First-principles data

fcc Pt
functional: AM05
K_0: 293 GPa
lab value: bulk modulus 277 GPa (298 K)

tetragonal NbMo2Pt [P42/mmc, no. 131]
functional: DFT (PBEsol)
K_0: 265 GPa

In2GaP2As [I-4m2]
functional: PET-OMAD-S (machine-learned potential)
K_0: 65 GPa

rhombohedral BaSr2Al3Ge3H3 [R3, no. 146]
functional: PET-OMAD-S (machine-learned potential)
K_0: 49 GPa

CdHgSSe [P3m1]
functional: Stillinger-Weber (force field)
K_0: 59 GPa

tetragonal CSi7 [P-4m2, no. 115]
functional: DFT (PBEsol)
K_0: 108 GPa

tetragonal HfSnS4 [I-4, no. 82]
functional: DFT (PBEsol)
K_0: 11 GPa

tetragonal NbHfCN [P4/mmm, no. 123]
functional: PET-OMat-S (machine-learned potential)
K_0: 264 GPa

cubic Ti4FeRe3 [Im-3m, no. 229]
functional: PET-OMAD-S (machine-learned potential)
K_0: 212 GPa

anatase TiO2 [I41/amd, no. 141], at 5 gigapascals
functional: PET-OMAD-S (machine-learned potential)
K_0: 197 GPa
lab value: TiO2 (anatase, I41/amd): bulk modulus 179 GPa (isothermal, high-pressure compression)

tetragonal K2CuBr4 [P4/mmm, no. 123]
functional: DFT (PBEsol)
K_0: 11 GPa

tetragonal NaPb [P4/mmm, no. 123]
functional: PET-OMAD-S (machine-learned potential)
K_0: 26 GPa

cubic Nb6SnPb [Pm-3, no. 200]
functional: DFT (PBEsol)
K_0: 174 GPa

trigonal WSiC2 [P3m1, no. 156]
functional: DFT (r2SCAN)
K_0: 235 GPa

rhombohedral Al2NP [R3m, no. 160]
functional: DFT (PBEsol)
K_0: 113 GPa

trigonal VAlNAs [P3m1, no. 156]
functional: MACE-MPA-0 (machine-learned potential)
remark: doubtful: it relaxed to a cell whose proportions differ from the given one's by over 8%
K_0: 104 GPa